Simulation summary

a-SiO<sub>2</sub> slab with 4.1 surface OH per nm², reaction O-H* + Si3H8 → O-SiH(SiH3)2* + H2, 1.45 nm² cell, gas at 10 Pa by transition-state theory on ωB97M-V//r2SCAN+rVV10 (remark: r2SCAN+rVV10 missed its lab check on sticking probabilities; one patch of a glass that a learned potential made; the slab has a lower form) => log10 of the net rate per site in s⁻¹, ignoring competing reactions (150 °C) -14.4, log10 of the net rate per site in s⁻¹, ignoring competing reactions (250 °C) -11.9, log10 of the net rate per site in s⁻¹, ignoring competing reactions (350 °C) -10.2, log10 of the net rate per site in s⁻¹, ignoring competing reactions (450 °C) -8.9